formula & space group & functional & remark & highest-frequency Γ mode without LO–TO splitting [1/cm] \\
\hline
Fe$_{3}$Co$_{3}$Ni & #160 & MEAM (force field) & without LO-TO splitting & 280 \\
SrSn2Ge2 & P-3m1 & PBEsol & without LO-TO splitting & 174 \\